When the (100) surface of TbCoC₂ (Amm2) (nonmagnetic calculation) is calculated with r2SCAN, the WF is 2.2 eV.